{"formula": "aqueous cleavage of the Si-H bond of SiH(NH2)2-H (a cluster model of hydrogen-rich nitride or polysilazane) by water", "case": "3 further explicit waters, in pure water, associative path", "xc": "PBE0-D3(BJ)/SMD//B3LYP-D4", "remark": "this method missed its lab check", "ΔG of the reactant complex vs. separated reactants (25 °C) [kJ mol⁻¹]": 8.7, "first transition-state free energy with respect to infinitely separated reactants (silicon–oxygen bond formation and hydrogen transfer, 25 °C) [kJ mol⁻¹]": 64.4, "G(first intermediate, adduct) − G(separated reactants) at 25 °C [kJ mol⁻¹]": 43.3, "G(INT2, adduct) − G(separated reactants) at 25 °C [kJ mol⁻¹]": -15.3, "Gibbs energy ΔG of transition state 3 (involving 2 hydrogen transfers) at 25 °C referenced to the reactants at infinite separation [kJ mol⁻¹]": 9.8, "Int3 adduct free energy vs. free reactants (25 °C) [kJ mol⁻¹]": -34.1}
{"formula": "β-Si3N4(0001) with surface Si-H and NH densities of 6.0 and 6.0 nm⁻²", "case": "etch step (*N)2(*NH)SiH + HF(g) → (*N)2SiHF···*NH2 (HF adding across the Si-N back bond (to *NH)), 1.50 nm² cell", "xc": "rev-vdW-DF2//r²SCAN+rVV10", "remark": "not checked against measurements", "energy change on adsorption of the intact reactant (negative if bound) [eV]": -0.48, "energy of reaction (infinitely separated reactants to product) [eV]": 0.04}